Calculated properties

With WC, we obtain for the (11-20) surface of Be3ZnS2Se2 (space group R3m) (7.2 Å film) a CBM depth below vacuum of 3.56 eV.